Ga-Zn-O in the amorphous phase (Ga:Zn at. ratio 1:5), Zn atom (bonded to 4 O; 3.05 Å from the defect) at an O vacancy holding two H (charge +2; as one H on metal and a hydroxyl; the missing O was bonded to 1 Ga and 3 Zn; nearest metals Ga at 1.7 Å, Zn at 2.1 Å, Zn at 2.1 Å, Zn at 2.3 Å and Zn at 3.4 Å) by r2SCAN (remark: not checked against measurements; a learned potential made the glass; without the cell's charged background, about 0.2 eV higher per unit of positive charge; with the core hole its sign may differ) => Zn 1s XPS binding energy shift (initial-state approximation) referenced to the mean of all Zn sites in the defect-free film 0.28 eV, Zn 1s binding energy shift in the initial-state approximation, relative to the same atom without the defect 0.22 eV
CCO(ads) on RuAl(110) with Al/Ru termination by rev-vdW-DF2 => nearest surface Ru distance from adsorbate C 2.05 Å, nearest surface Al distance from adsorbate C 2.08 Å, C-C bond length of the adsorbed species 1.32 Å, C–O bond length in the adsorbate 1.17 Å
Be-doped GaSb (F-43m, 6.25% of Ga sites substituted, 1.1×10²¹ cm⁻³), periodic array of neutral dopants, at the undoped r2SCAN+rVV10 lattice, no spin-orbit coupling by LAK on r2SCAN geometries (remark: the same calculation in HSE06 missed its lab check) => calculated change in E_g with doping (host-like valence edge to host-like conduction edge) 0.061 eV
HfZrO₄ (space group Pc), defect pair of oxygen-site fluorine and hafnium-site tantalum (FO–TaHf), polar orthorhombic phase, Hf and Zr in alternate (001) planes, charge -2, on the O site with 2 Hf at 2.13 to 2.25 Å and 2 Zr at 2.13 to 2.26 Å by r2SCAN (remark: such values missed their lab check) => O 1s binding energy shift from the defect-free crystal in the initial-state approximation, for one atom 1.8 Å from the defect centre (lower value of 2 site types at this distance) -0.24 eV, initial-state O 1s core-level binding energy shift relative to the pristine crystal for an atom 1.8 Å from the defect center (higher value of 2 inequivalent site types at that distance) 0.12 eV, initial-state shift in O 1s core-electron binding energy (ΔCEBE) from its perfect-crystal value, for a single atom 2.5 Å from the defect center -0.61 eV, initial-state shift in O 1s core-electron binding energy (ΔCEBE) from its perfect-crystal value, for a single atom 2.6 Å from the defect center -0.28 eV, initial-state shift in O 1s core-electron binding energy (ΔCEBE) from its perfect-crystal value, for a single atom 2.7 Å from the defect center -0.19 eV, O 1s binding energy shift from the defect-free crystal in the initial-state approximation, for one atom 3.2 Å from the defect centre (lower value of 2 site types at this distance) -0.28 eV